* Sc4Rh3Cu [P4/mmm], neutral Cu-on-Sc antisite (14-fold site), 32-atom cell, from the pure elements: PBEsol formation energy 1.51 eV
* ordered Ge0.1875Si0.8125 [Pmm2], neutral Si vacancy (site 9 of 9), 32-atom supercell, Ge-rich conditions: MACE-MPA-0 (machine-learned potential) formation energy 2.30 eV
* CuAsSe [Pnma], neutral Se vacancy, 24-atom supercell, elemental reference states: PBEsol formation energy 2.13 eV
* Sc6ZnSb2 [P-62m], neutral Sb vacancy, 27-atom supercell, elemental reference states: PBEsol formation energy 3.91 eV
* HfSn2SiO8 [Immm], neutral Hf antisite on the Sn site, 24-atom supercell, elemental reference states: PBEsol formation energy -5.42 eV
* ordered Hg0.5Zn0.5Se [P3m1], neutral Se vacancy (site 6 of 8), 48-atom supercell, elemental reference states: HSE06 (remark: doubtful: it includes the strain energy of another functional's geometry) formation energy 2.28 eV
* ScVPd14 [P4/mmm], neutral Pd vacancy (site 4 of 5), 32-atom supercell, elemental reference states: PBEsol formation energy 1.63 eV
* Sc4GaAl3N8 [Cm], neutral Ga self-interstitial, 32-atom supercell, elemental reference states: LDA (remark: doubtful: it includes the strain energy of another functional's geometry) formation energy 4.85 eV
* Zr4GaGeC2 [P-6m2], neutral C vacancy, 32-atom supercell, elemental reference states: HSE06 (remark: doubtful: it includes the strain energy of another functional's geometry) formation energy 3.41 eV
* RhAgTe4 [P2/m], neutral Te vacancy (3-fold site), 24-atom supercell, elemental reference states: r2SCAN formation energy 1.38 eV
* Zn7Al [Fm-3m], neutral Zn vacancy (next to 12 Zn), 32-atom supercell, Al-rich conditions: PET-OMAD-S (machine-learned potential) formation energy 0.38 eV
* SbGaTe3 [P-1], neutral Ga antisite on the Te site (site 3 of 3), 30-atom supercell, elemental reference states: r2SCAN+D4 (remark: doubtful: it includes the strain energy of another functional's geometry) formation energy 0.78 eV
* ScCu4P2 [P42/mnm], neutral P-on-Cu antisite, 28-atom cell, from the pure elements: PBEsol formation energy 1.76 eV
* HfTa3C2 [P63/mmc], neutral Ta self-interstitial, 48-atom supercell, elemental reference states: PBEsol formation energy 6.25 eV
* WMoS3Se [Cm], neutral Se antisite on the S site (site 2 of 3), 36-atom supercell, elemental reference states: r2SCAN+D3(BJ) formation energy 0.57 eV
* In2Ga6N7As [P3m1], neutral In vacancy (site 1 of 2), 48-atom supercell, elemental reference states: HSE06 (remark: doubtful: it includes the strain energy of another functional's geometry) formation energy 5.09 eV
* YF3 [P-3c1], neutral F vacancy (next to 6 F and 3 Y), 24-atom supercell, F-rich conditions: rSCAN (remark: doubtful: it includes the strain energy of another functional's geometry) formation energy 6.67 eV
* MgSc2CSb [P4/mmm], neutral Mg antisite on the Sc site, 30-atom supercell, elemental reference states: PET-OMat-S (machine-learned potential) formation energy 1.02 eV
* BaCaCu2Si2 [P-3m1], neutral Ca self-interstitial, 24-atom supercell, elemental reference states: HSE06 (remark: doubtful: it includes the strain energy of another functional's geometry) formation energy 2.88 eV
* Na2SnBr4 [Cmmm], neutral Br vacancy (5-fold site), 28-atom supercell, elemental reference states: optB86b-vdW (remark: doubtful: it includes the strain energy of another functional's geometry) formation energy 3.68 eV
* SrCaAl4O8 [Imm2], neutral O vacancy (site 3 of 3), 42-atom supercell, elemental reference states: SevenNet-l3i5 (machine-learned potential) formation energy 6.51 eV
* YAuAgAl [F-43m], neutral Au antisite on the Al site, 32-atom supercell, elemental reference states: PBEsol formation energy 0.15 eV
* ZrTi3NbN5 [R3m], neutral Nb vacancy, 40-atom supercell, elemental reference states: PET-OMAD-S (machine-learned potential) formation energy 1.44 eV
* ordered Zr0.25Ti0.75Au [P4mm], neutral interstitial O, 32-atom supercell, elemental reference states: r2SCAN formation energy -4.73 eV
* IrRh2CoO8 [Cmmm], neutral O vacancy (next to 1 Co and 2 Rh), 24-atom supercell, elemental reference states: PBEsol formation energy 2.64 eV
* RbBe4As3 [P4/mmm], neutral Be self-interstitial, 64-atom supercell, elemental reference states: r2SCAN (remark: doubtful) formation energy 3.65 eV
* PbCdSTe [Pmm2], neutral Cd antisite on the Te site (next to 2 Cd and 4 Pb), 32-atom supercell, elemental reference states: r2SCAN+rVV10 formation energy 1.57 eV
* MgGeNb2O8 [Cm], neutral O vacancy (site 2 of 8), 36-atom supercell, elemental reference states: PBEsol formation energy 5.04 eV
* LiFeTi2O6 [R3], neutral Li antisite on the Ti site (6-fold site), 40-atom supercell, elemental reference states: r2SCAN+rVV10 (remark: not the ground state; doubtful: it includes the strain energy of another functional's geometry) formation energy 8.13 eV
* Au8Ag3Ga2 [Cmmm], neutral Ga antisite on the Au site (9-fold site), 26-atom supercell, elemental reference states: HSE06 (remark: doubtful: it includes the strain energy of another functional's geometry) formation energy 0.10 eV
* Si8C7Ge [F-43m], neutral Si-on-C antisite (site 1 of 2), 64-atom cell, from the pure elements: MACE-MPA-0 (machine-learned potential) formation energy 2.15 eV
* FeCo2Ga [P4/mmm], neutral Co-on-Fe antisite, 32-atom cell, from the pure elements: mBEEF (remark: doubtful: it includes the strain energy of another functional's geometry) formation energy 0.25 eV